r2SCAN-D4//ωB97X-D3(BJ) run on dissociative electron attachment to gas-phase CH2FCH=CH2 forming CH2FCHCH⁻ + H, parent molecule: 3-fluoropropene (remark: not checked against measurements) finished: 0 K thermochemical limit for the reaction = 3.52 eV
r2SCAN+rVV10 run on Ta2O5 with an amorphous structure, reaction Ta-O + HF → Ta-F + H-O of one molecule with one Ta-O bond, bond selected as typical, Ta–O distance 1.9 Å, first shell of 6 O for the attacked Ta and 3 Ta for the leaving O, Ta–O–Ta angles involving the bond 125°, 140° (remark: this method missed its lab check on reaction energies; a learned potential made the glass; the search is unsure in glasses with a metal; the molecule splits at another bond first; the attacked bond doesn't fully break) finished: ΔG_rxn (25 °C, each gas at 1 bar) = 0.95 eV, ΔG_rxn (400 °C, each gas at 1 bar) = 1.55 eV, ΔG_rxn (900 °C, each gas at 1 bar) = 2.33 eV
r2SCAN meta-GGA run on amorphous In-Ga-Zn oxide (In:Ga:Zn = 1:1:4), In atom (neighbours O at 2.15, 2.16, 2.18, 2.23, 2.24 and 2.38 Å; nearest metal Ga at 3.04 Å; 5.19 Å from the defect) at an O vacancy (charge +1; the missing O was bonded to 1 In, 1 Ga and 1 Zn; nearest metals In at 1.9 Å, Zn at 2.2 Å, Ga at 2.8 Å, Zn at 3.1 Å and Zn at 3.3 Å) (remark: not checked against measurements; a learned potential made the glass; it may ionize in a larger cell; this method's Ga and In couplings were 30 to 70% too small in two measured radicals; the isotropic part lacks core polarization; this form is never the stable one in HSE06) finished: ¹¹⁵In hyperfine tensor average (A_xx + A_yy + A_zz)/3 = 151 MHz, weakest principal hyperfine coupling to the indium-115 nucleus = 149 MHz, principal value of A(¹¹⁵In) with the second-largest magnitude = 150 MHz, largest-magnitude principal value of the ¹¹⁵In hyperfine tensor = 153 MHz
LAK on r2SCAN geometries run on InGaZnO4 in the R3m structure with 25% Sc occupancy of the Zn positions (dopant density 3.1×10²¹ cm⁻³), crystal with separate Ga and Zn layers, neutral dopants in a periodic supercell, undoped r2SCAN lattice parameters, without SOC (remark: not checked against measurements) finished: ε_F − ε_c = 1.893 eV
HSE06 + transition-state theory with a kT/h prefactor run on N vacancy near the Si3N4/GaN interface, polar faces of GaN, 5.3 Å into the amorphous Si3N4 from interface 2, the N face, (000-1), of GaN against Si3N4, total charge +2, reaction: H in the N vacancy → the vacancy + H on a nearby anion (remark: one path at one site in one model; a route with other bond changes is lower; not checked against measurements) finished: log₁₀ of the forward reaction rate (s⁻¹) including zero-point energy at 125 °C = -16.2, log₁₀ of the forward reaction rate (s⁻¹) including zero-point energy at 400 °C = -4.1, log10 of the ZPE-corrected reverse rate constant in s⁻¹ at 125 °C = -10.3, log10 of the ZPE-corrected reverse rate constant in s⁻¹ at 400 °C = -0.6
r2SCAN on r2SCAN+rVV10 geometries run on α-cristobalite SiO2(101) surface with 4.9 single silanol groups per nm², intact adsorbed AlMe2(OiPr), adsorption density 0.61 nm⁻² finished: ΔE_vac (adsorbate-covered minus adsorbate-free surface) = -0.14 eV
r2SCAN meta-GGA run on low-density non-crystalline InGaZnO4 (mass density 4.75 g/cm³), Zn atom (bonded to 3 O at 1.80 to 1.97 Å), pristine structure from quench run 6 (remark: such values missed their lab check; a learned potential made the glass) finished: QCC C_Q for Zn-67 = 52.0 MHz, asymmetry parameter of the nuclear quadrupole interaction = 0.79
r2SCAN-D4/SMD//B3LYP-D4 with no outer waters run on the aqueous conversion of [Hf(SO4)(H2O)7]²⁺ (square antiprismatic, singlet, ligand bound by 1 sulfuryl O) to [Hf(SO4)(H2O)6]²⁺ (dodecahedral, singlet, ligand bound by 2 sulfuryl O), balanced by liquid water; ligand, in any protonation state: sulfate (remark: not checked against measurements) finished: standard Gibbs energy difference (products − reactants) at 25 °C = -9.8 kJ mol⁻¹
harmonic transition-state theory on rev-vdW-DF2 run on reaction Al(C2H5)(EtCp)* → Al(EtCp)* + C2H5* on Al-terminated RuAl(100) (remark: this method missed its lab check on barriers) finished: log10 of the forward rate constant in s⁻¹ at 200 °C = 6.9, log10 of the forward rate constant in s⁻¹ at 300 °C = 8.2, log10 of the forward rate constant in s⁻¹ at 400 °C = 9.1, log₁₀(k_−1/s⁻¹), reverse step, per site with θ = 1 for each reacting adsorbate, T = 300 °C = 11.0
PBEsol ΔSCF on r2SCAN+rVV10 geometries run on clean (111) surface of iridium, surface Ir atom (bonded to 9 Ir, and to C of the adsorbate; 0.1 Å above the adsorbate-free surface's top heavy atom) beside reacted Ru(EtCp)2 (split into C14H17Ru (on Ir) and H (on Ir)), adsorption density 0.98 nm⁻² (remark: its lab check passed, but had no case like this; other products may be lower) finished: Ir 4f7/2 XPS peak position on a Fermi-referenced binding-energy scale calibrated with one measured line = 60.61 eV, binding energy offset of the iridium 4f7/2 photoemission peak from the substrate's own peak = -0.19 eV
r2SCAN+rVV10 run on Y/Ta co-substituted Pca2₁ HfO2 (Y on 12.5% of cation sites, Ta on 12.5% of cation sites), zero external stress, one special quasi-random Hf24Y4Ta4O64 cell, domain-wall-free switching with interchange of the spacer and polar layers (remark: not checked against measurements; another path to the same state is lower) finished: activation barrier for ferroelectric switching = 70.3 meV per formula unit
PBE0-D3(BJ)//ωB97X-D3(BJ) run on the gas-phase dissociative ionization e⁻ + RuBr(CO)2 → RuBr(CO) + CO⁺ + 2 e⁻ (remark: not checked against measurements; a ground state's spin is unsure) finished: 0 K thermochemical limit for the reaction = 16.25 eV